MoRu (Pmma) (on the lattice of MoPt) was studied in MS-PBEl (remark: doubtful), where its average v_F equals 3.517 10⁵ m/s.
Within HSE06+D3, Ba₂SCl₂ (No. 164) (remark: without LO-TO splitting) is found to have a highest optical phonon frequency at Γ of 196 cm^-1.
ordered Ga₀.₂₅Al₀.₇₅P₀.₇₅As₀.₂₅ (No. 25) was studied in BEEF-vdW, where its calculated bandgap energy equals 1.6 eV.
InGaO₃ (No. 36) was studied in SevenNet-l3i5+D3(BJ) (machine-learned potential), where its E_form equals -1.7 eV/atom.